First-principles data

ordered Hf0.75Ti0.25N (space group #25) by DFT-r2SCAN -> V/N 11 A^3/atom
Ta4Nb (space group R-3m) by DFT-HSE06 -> V/N 18 A^3/atom
tetraarsenic triselenide (As4Se3) (space group #166) by r²SCAN+D4 -> V/N 23 A^3/atom
IrRuGeSi (space group #99) by DFT-r2SCAN -> lattice parameter a 2.897 angstrom, lattice constant c 6.425 angstrom, ρ 12.13 g/cc, average nearest-neighbor distance 2.540 angstrom